Computed values

monoclinic Ca3 Ga1 (P21/m) was studied in DFT (r2SCAN), where its elastic constant (C11) equals 34.6 GPa, its elastic constant (C12) equals 15.0 GPa, its elastic constant (C13) equals 18.0 GPa, its elastic constant (C22) equals 37.3 GPa, its elastic constant (C23) equals 15.0 GPa and its elastic constant (C33) equals 39.2 GPa.

Within r2SCAN+rVV10, SrTeSe2 (Pm) is found to have an elastic constant (C46) of 0.1 GPa.

Within DFT (r2SCAN), CaAu4Si2 (Cmmm) is found to have an elastic constant (C11) of 159 GPa, an elastic constant (C12) of 103 GPa, an elastic constant (C13) of 48.3 GPa, an elastic constant (C22) of 154 GPa, an elastic constant (C23) of 102 GPa and an elastic constant (C33) of 146 GPa.

Within DFT (r2SCAN), monoclinic Na2 O7 Si3 (P21/c) is found to have an elastic constant (C46) of -4.4 GPa.